Computed values

r²SCAN+rVV10 run on RbHgAuSe2 (No. 49) finished: E_form = -0.53 eV per atom
HSE06 run on PbTi(BO3)2 (No. 148) finished: E_form = -2.46 eV per atom
r²SCAN run on TcN (No. 194) finished: E_form = 0.01 eV per atom
r²SCAN+rVV10 run on Pb2SeBr2 (No. 164) finished: E_form = -0.87 eV per atom
r²SCAN run on CaNCl (No. 12) finished: E_form = -1.63 eV per atom
PBE0 run on TeO2 (No. 43) finished: E_form = -0.93 eV per atom; vs measured: TeO2 (P41212): formation enthalpy = -77.1 kcal/mol (298 K)
rev-vdW-DF2 run on NaCuO (Cmcm) finished: E_form = -1.02 eV per atom
r²SCAN run on Hg2Sn3F14 (No. 87) finished: E_form = -2.36 eV per atom
PBEsol run on ZrSiP (Pnma) finished: E_form = -0.92 eV per atom
PBEsol run on NaPb7S8 (No. 225) finished: E_form = -0.58 eV per atom
r²SCAN run on MgZnAl (P-62m) finished: E_form = 0.00 eV per atom
r²SCAN+rVV10 run on Nd5Sb3 (No. 193) finished: E_form = -1.16 eV per atom